Compound, Functional, Ideal work of separation [J m⁻²], Shortest distance across the interface [angstrom], Interfacial dipole shift [eV]
Ag2O(110) on CuAlSe2(110), r2SCAN+rVV10, 1.39, 1.71, -0.0584